DFT results

PBE gives ordered Sn0.5Ge0.5 [Fmmm] (+2.25% shear strain between [010] and [100]) (remark: without LO-TO splitting) a highest optical phonon frequency at Γ of 192 cm⁻¹.
HSE06@PBE gives GaInSeTe [R3m] a calculated band gap Eg of 0.20 eV.